{"formula": "D023 ZrAl3", "sg": "I4/mmm", "case": "start: PBEsol", "xc": "G0W0@PBEsol", "inelastic lifetime τ of 2 eV electrons from PBEsol-based G0W0 [fs]": 11.6, "electron λ_inel (2 eV, G₀W₀ on PBEsol) [nm]": 5.2, "hole lifetime at 2 eV (G0W0 on PBEsol) [fs]": 10.0, "hole λ_inel (2 eV, G₀W₀ on PBEsol) [nm]": 4.8, "electron λ_inel (5 eV, G₀W₀ on PBEsol) [nm]": 0.9}